Formula  System  Theory  Remark  Energy change from the stoichiometric interface (relative to O2 and N2 at 0 K, uncorrected) [eV per O replaced]
polar o-phase (Pca21) Hf0.5Zr0.5O2 (001) layer between two grounded Si-terminated CoSi2 (001) contacts  8 cation planes thick, ordered alloy, fluorite-type CoSi2 strained to fit the film, abrupt single-domain model, polarization counted from cubic fluorite, with 1/2 O removed and 1/2 N added for each outermost cation at its top interface, polarized toward the top interface  RPBE on r2SCAN+rVV10 geometries  not checked against measurements; the electrode is strained by up to 5.1%; includes any change in the interface's reconstruction  3.16